With r2SCAN, we obtain for an O atom (bonded to 2 In and 1 Zn; to 2 In and 2 Zn without the defect; 3.69 Å from the defect) at an O vacancy holding one H (charge -1; as H on metal; the missing O was bonded to 2 In and 1 Zn; nearest metals Zn at 1.4 Å, Ga at 1.5 Å, In at 2.4 Å, Zn at 2.9 Å and Zn at 3.5 Å) in non-crystalline InGaZnO4 formed by cooling at 3 kelvin per picosecond (remark: not checked against measurements; a learned potential made the glass; metals trap two of the electrons, and in HSE06 such forms are almost never as stable as charge +1; without the cell's charged background, about 0.2 eV higher per unit of positive charge; with the core hole its sign may differ) an O 1s XPS binding energy shift (initial-state approximation) referenced to the mean of all O sites in the defect-free film of -0.65 eV and an initial-state oxygen 1s core-electron binding energy minus that of the same atom without the defect of -0.56 eV.
With r2SCAN, we obtain for an O atom (bonded to 2 In and 1 Ga; 2.67 Å from the defect) at an O vacancy holding two H (charge 0; as two H on metals; the missing O was bonded to 3 In and 1 Zn; nearest metals In at 2.1 Å, Zn at 2.3 Å, In at 2.5 Å, In at 2.6 Å and Zn at 3.4 Å) in amorphous In-Ga-Zn oxide (In:Ga:Zn = 1:1:2) (remark: not checked against measurements; a learned potential made the glass; includes a lasting rearrangement of the glass; with the core hole its sign may differ) an O 1s XPS binding energy shift (initial-state approximation) referenced to the mean of all O sites in the defect-free film of 0.35 eV and an initial-state oxygen 1s core-electron binding energy minus that of the same atom without the defect of 0.06 eV.
With r2SCAN, we obtain for an O atom (bonded to 1 In, 1 Ga and 1 Zn; to 2 In, 1 Ga and 1 Zn without the defect; 3.15 Å from the defect) at an O vacancy holding one H (charge -1; as H on metal; the missing O was bonded to 3 In and 1 Zn; nearest metals In at 1.7 Å, Zn at 2.1 Å, In at 2.5 Å, In at 2.6 Å and In at 3.4 Å) in non-crystalline In–Ga–Zn oxide with [In]:[Ga]:[Zn] = 5:1:3 (remark: not checked against measurements; a learned potential made the glass; it may ionize in a larger cell; metals trap two of the electrons, and in HSE06 such forms are almost never as stable as charge +1; without the cell's charged background, about 0.2 eV higher per unit of positive charge; with the core hole its sign may differ) an O 1s XPS binding energy shift (initial-state approximation) referenced to the mean of all O sites in the defect-free film of -0.47 eV and an initial-state oxygen 1s core-electron binding energy minus that of the same atom without the defect of -0.44 eV.
Calculations on an O atom (of a hydroxyl; neighbours Zn at 2.01 Å (which has 6 O), In at 2.18 Å (5 O), In at 2.36 Å (6 O); H at 0.967 Å; 0.97 Å from the defect) at interstitial H (charge +1; as a hydroxyl; nearest metals Zn at 2.4 Å, In at 2.5 Å, Ga at 2.6 Å, Ga at 2.9 Å and In at 2.9 Å) in non-crystalline In–Ga–Zn oxide with [In]:[Ga]:[Zn] = 3:1:2 with r2SCAN (remark: not checked against measurements; a learned potential made the glass; includes a lasting rearrangement of the glass; without the cell's charged background, about 0.2 eV higher per unit of positive charge; with the core hole its sign may differ) yield an O 1s XPS binding energy shift (initial-state approximation) referenced to the mean of all O sites in the defect-free film of 0.77 eV and an initial-state oxygen 1s core-electron binding energy minus that of the same atom without the defect of 0.92 eV.
Calculations on an O atom (bonded to 4 In; 2.74 Å from the defect) at an O vacancy holding one H (charge -1; as H on metal; the missing O was bonded to 3 In and 1 Ga; nearest metals In at 1.6 Å, In at 1.7 Å, In at 2.5 Å, In at 3.3 Å and In at 3.4 Å) in amorphous In-Ga-Zn oxide (In:Ga:Zn = 4:1:1) with r2SCAN (remark: not checked against measurements; a learned potential made the glass; it may ionize in a larger cell; metals trap two of the electrons, and in HSE06 such forms are almost never as stable as charge +1; without the cell's charged background, about 0.2 eV higher per unit of positive charge; with the core hole its sign may differ) yield an O 1s XPS binding energy shift (initial-state approximation) referenced to the mean of all O sites in the defect-free film of 0.21 eV and an initial-state oxygen 1s core-electron binding energy minus that of the same atom without the defect of 0.39 eV.
Calculations on an O atom (bonded to 3 Ga; 3.65 Å from the defect) at interstitial H (charge -1; as H on metal; nearest metals Ga at 1.7 Å, Ga at 1.8 Å, Ga at 2.6 Å, Ga at 3.2 Å and Ga at 3.4 Å) in a-Ga2O3 with r2SCAN (remark: not checked against measurements; a learned potential made the glass; usually not the lowest form at this charge; without the cell's charged background, about 0.2 eV higher per unit of positive charge; with the core hole its sign may differ) yield an O 1s XPS binding energy shift (initial-state approximation) referenced to the mean of all O sites in the defect-free film of -0.32 eV and an initial-state oxygen 1s core-electron binding energy minus that of the same atom without the defect of -0.30 eV.
Calculations on an O atom (bonded to 3 In and 1 Ga; 2.91 Å from the defect) at interstitial H (charge -1; as a hydroxyl; nearest metals In at 2.4 Å, In at 2.5 Å, In at 2.9 Å, Ga at 2.9 Å and Ga at 3.3 Å) in non-crystalline In–Ga–Zn oxide with [In]:[Ga]:[Zn] = 3:1:1 with r2SCAN (remark: not checked against measurements; a learned potential made the glass; metals trap two of the electrons, and in HSE06 such forms are almost never as stable as charge +1; without the cell's charged background, about 0.2 eV higher per unit of positive charge; with the core hole its sign may differ) yield an O 1s XPS binding energy shift (initial-state approximation) referenced to the mean of all O sites in the defect-free film of 0.42 eV and an initial-state oxygen 1s core-electron binding energy minus that of the same atom without the defect of -0.14 eV.
Calculations on an O atom (bonded to 1 Ga and 3 Zn; 3.77 Å from the defect) at an O vacancy holding two H (charge +2; as one H on metal and a hydroxyl; the missing O was bonded to 1 Ga and 3 Zn; nearest metals Ga at 1.7 Å, Zn at 2.0 Å, Zn at 2.1 Å, Zn at 2.4 Å and Ga at 3.3 Å) in non-crystalline In–Ga–Zn oxide with [In]:[Ga]:[Zn] = 1:3:6 with r2SCAN (remark: not checked against measurements; a learned potential made the glass; includes a lasting rearrangement of the glass; without the cell's charged background, about 0.2 eV higher per unit of positive charge; with the core hole its sign may differ) yield an O 1s XPS binding energy shift (initial-state approximation) referenced to the mean of all O sites in the defect-free film of -0.34 eV and an initial-state oxygen 1s core-electron binding energy minus that of the same atom without the defect of 0.01 eV.
With r2SCAN, we obtain for an O atom (bonded to 1 In and 2 Zn; 3.52 Å from the defect) at an O vacancy (charge 0; the missing O was bonded to 2 In and 2 Zn; nearest metals In at 2.0 Å, Zn at 2.0 Å, Zn at 2.1 Å, In at 2.4 Å and Zn at 3.4 Å) in amorphous In-Zn oxide (In:Zn = 1:2) (remark: not checked against measurements; a learned potential made the glass; it may ionize in a larger cell; with the core hole its sign may differ) an O 1s XPS binding energy shift (initial-state approximation) referenced to the mean of all O sites in the defect-free film of -0.30 eV and an initial-state oxygen 1s core-electron binding energy minus that of the same atom without the defect of 0.01 eV.